Calculated properties

Within r2SCAN + transition-state theory with r2SCAN vibrations, Ni2Si (dinickel silicide) in Pnma (ideal stoichiometry) (remark: this method missed its lab check on diffusion in compounds; a lower path may exist) is found to have a Arrhenius activation energy at 300 °C of the net-transport (not tracer) diffusivity of Ni (along a) of 2.25 eV, a log10 of the net-transport (not tracer) diffusivity of Ni in cm²/s at 100 °C (along a) of -32.2, a log10 of the net-transport (not tracer) diffusivity of Ni in cm²/s at 300 °C (along a) of -21.6, a log10 of the net-transport (not tracer) diffusivity of Ni in cm²/s at 400 °C (along a) of -18.6, a prefactor of the net-transport (not tracer) diffusivity of Ni (along a) of 0.02 cm²/s and an activation volume of the net-transport (not tracer) diffusivity of Ni (along a) of 0.87 atomic volumes.